Calculated properties

## GeSSe (P21/m, monoclinic), 2D sheet, 2-layer stack
vdW-DF-cx results
density of states within about 0.2 eV of the Fermi energy: 0.106 states/eV per atom